- ZnPd3Mg5 (P63/mcm): r2SCAN formation enthalpy -0.47 eV atom⁻¹
- RhAgCl4 (C2/m): r2SCAN+rVV10 ⟨V_Bader⟩(Ag) 20.1 Å³, ⟨V_Bader⟩(Rh) 13.3 Å³, ⟨V_Bader⟩(Cl) 24.2 Å³
- C6H14S2Te (P-1): r2SCAN+rVV10 hole effective mass m_h* at 18° from [100] 5.1 mₑ, m_h* at 15° from [10−1] 7.3 mₑ, hole effective mass m_h* at 5° from the b* axis 44 mₑ
- DyAsS (Pnma): r2SCAN ratio of absorption cross-section to particle volume for a small sphere suspended in water at wavelengths of 400 to 700 nm 15 μm²/μm³, ratio of absorption cross-section to particle volume for a small sphere suspended in water at wavelengths of 700 to 1350 nm 3.3 μm²/μm³
- Ga4AuAg (P4/mmm): r2SCAN modulus of rigidity (G) 13.5 GPa, Young's modulus E 38.1 GPa, Poisson's ratio σ 0.42, volumetric mass density 8.47 g/cm^3, B 76.2 GPa, universal elastic anisotropy index 2.1
- PdPO5H (P-1): r2SCAN shifted to the HSE06 gap static index of refraction (electronic only) 2.35, high-frequency dielectric constant 5.53, n at 589 nm 2.58, zero-frequency electronic birefringence Δn(0) 0.101, birefringence at 589 nm 0.145, optical absorption edge at 1 μm⁻¹ (direct transitions only) 2.65 eV
- NbTi2Sc (P4/mmm): r2SCAN n(Sc 3d) per atom summed over filled states 1.8, Sc 3d-band center vs. E_F (occupied states) -0.92 eV, n(Ti 3d) per atom summed over filled states 2.9, Ti 3d-band center vs. E_F (occupied states) -1.02 eV, n(Nb 4d) per atom summed over filled states 4.6, Nb 4d-band center vs. E_F (occupied states) -1.46 eV
- Be2TlCsF8 (C2/m): r2SCAN electric field gradient (EFG) V_zz at beryllium nuclei -0.43 ×10²¹ V/m², η_Q(Be) 0.13, Be quadrupolar coupling constant C_Q (absolute value) 0.545 MHz, highest pure quadrupole resonance frequency of beryllium 0.273 MHz
- Ga9Rh2Mg3 (Immm): r2SCAN electronic density of states at the Fermi level N(E_F) 0.27 per eV per atom
- Zn2Pd2Mg2Sc (C2/m): r2SCAN C11 161 GPa, C12 66.0 GPa, C13 42.8 GPa, C22 162 GPa, C23 43.7 GPa, C33 154 GPa
- Au5SrGe2 (Immm): r2SCAN unscreened free-electron (Drude) plasma energy 4.69 eV, smallest eigenvalue of the unscreened plasma frequency tensor 4.52 eV, lowest plasmon frequency 11.78 eV, plasmonic quality factor −ε_1/ε_2 at 633 nm 0.16, solar absorptivity of the opaque material 40 %, visible light transmittance of a 10 nm film 27 %
- Y4GeBi2 (I-42d): r2SCAN+rVV10 DOS at the Fermi level (SOC included) 0.36 per eV per atom